{"formula": "zinc-blende ZnS(110) with 1 H2S per top Zn (⅓ dissociated into SH and H)", "case": "surface S atom (bonded to H and Zn, and to O of the adsorbate; donating an H bond to S; 0.2 Å below the adsorbate-free surface's top heavy atom) beside reacted atomic O (turned into OH (with H from the slab, on S)), coverage 0.82 per nm²", "xc": "r²SCAN+rVV10", "remark": "the surface is metastable, as it has a lower form; other products may be lower", "S-H bond distance [angstrom]": 1.38, "S-Zn bond distance [angstrom]": 2.42, "substrate–adsorbate bond distance d(S–O) [angstrom]": 1.64, "hydrogen-bond distance from the donated H to the S acceptor [angstrom]": 2.24}
{"formula": "clean Co(0001) surface", "case": "S atom (bonded to H and C, and to 2 Co of the surface) of intact adsorbed PhSH, coverage 1.19 per nm²", "xc": "r²SCAN+rVV10", "remark": "at best metastable, as a reacted form is lower", "S-H bond distance [angstrom]": 1.38, "S-C bond distance [angstrom]": 1.77, "min. S-Co bond length (to surface) [angstrom]": 2.23, "longest adsorbate–surface S–Co bond [angstrom]": 2.25, "perpendicular height above the outermost heavy atom of the adsorbate-free substrate [angstrom]": 1.9}